Computed values

An O atom (bonded to 1 In, 1 Ga and 1 Zn; 1.47 Å from the defect) at interstitial H (charge -1; as a hydroxyl; nearest metals In at 2.3 Å, Ga at 2.5 Å, In at 2.5 Å, Ga at 2.8 Å and Zn at 3.0 Å) in amorphous InGaZnO4 (cooled at 3 K/ps) was studied in DFT (r2SCAN) (remark: such values missed their lab check; a learned potential made the glass; metals trap two of the electrons, and in HSE06 such forms are almost never as stable as charge +1), where its quadrupole coupling C_Q of ¹⁷O equals 2.82 MHz and its field-gradient asymmetry η equals 0.70.